{"formula": "trigonal SrSnMoO6", "sg": "P312, no. 149", "case": "(11-20) surface plane, 5.3 Å thick", "xc": "PBE", "conduction band minimum below the vacuum level [eV]": 5.4}
{"formula": "Pb3Se2Te", "sg": "C2/c", "case": "(010) surface, 19.8 Å film", "xc": "HSE06", "conduction band minimum below the vacuum level [eV]": 4.1}
{"formula": "wurtzite SiC", "case": "(10-10) surface plane, 13.3 Å layer with hydrogen surface passivation", "xc": "PBEsol+D3", "conduction band minimum below the vacuum level [eV]": 2.5}
{"formula": "rhombohedral BiSbTe2Se", "sg": "R3m, no. 160", "case": "2D sheet, N = 3 layers", "xc": "r²SCAN+D3(BJ)", "remark": "doubtful", "conduction band minimum below the vacuum level [eV]": 5.4}
{"formula": "fluorite-type BaCl2", "case": "(111) surface plane, 12.8 Å thick", "xc": "LDA", "conduction band minimum below the vacuum level [eV]": 2.3}
{"formula": "orthorhombic ordered Sn0.5Ge0.5", "sg": "Pmna, no. 53", "case": "(100) surface plane, 4.3 Å layer with hydrogen surface passivation", "xc": "LDA", "conduction band minimum below the vacuum level [eV]": 3.6}
{"formula": "KO4Cl", "case": "thin film exposing the (001) face, roughly 7 Å in thickness, outermost O sites occupied by Se", "xc": "RPBE", "conduction band minimum below the vacuum level [eV]": 4.5}
{"formula": "tetragonal Cs2NiO2", "sg": "I4/mmm, no. 139", "case": "(110) surface plane, 6.2 Å thick", "xc": "PBE+U", "conduction band minimum below the vacuum level [eV]": 0.7}
{"formula": "orthorhombic GaTeCl", "sg": "Pnnm, no. 58", "case": "2D sheet, thickness 1 layer", "xc": "PBE+D3(BJ)", "conduction band minimum below the vacuum level [eV]": 4.2}
{"formula": "hexagonal InAlO3", "sg": "P6_3/mmc, no. 194", "case": "(10-10) surface plane, 11.3 Å thick", "xc": "LDA", "conduction band minimum below the vacuum level [eV]": 4.7}
{"formula": "AlN", "case": "thin film exposing the (10-10) face, roughly 14 Å in thickness, outermost Al sites occupied by In", "xc": "PBE0@PBE", "conduction band minimum below the vacuum level [eV]": 3.5}
{"formula": "tetragonal ordered ZnSe0.8Te0.2", "sg": "I-4m2, no. 119", "case": "(100) surface plane, 8.1 Å thick", "xc": "HSEsol", "conduction band minimum below the vacuum level [eV]": 3.4}
{"formula": "LiGaS2", "sg": "R3m", "case": "(11-20) surface, 9.0 Å film", "xc": "HSE06@PBE", "conduction band minimum below the vacuum level [eV]": 3.8}
{"formula": "Si2GeSn", "sg": "R3m", "case": "(11-20) surface, 6.1 Å film, hydrogen-capped", "xc": "LDA", "conduction band minimum below the vacuum level [eV]": 3.3}
{"formula": "rhombohedral HfSiC2", "sg": "R3m, no. 160", "case": "(11-20) surface plane, 9.9 Å thick", "xc": "PBE", "conduction band minimum below the vacuum level [eV]": 2.9}
{"formula": "orthorhombic ordered Mg0.25Zn0.75O", "sg": "Amm2, no. 38", "case": "(010) surface plane, 7.9 Å thick", "xc": "PBE+D3(BJ)", "conduction band minimum below the vacuum level [eV]": 5.8}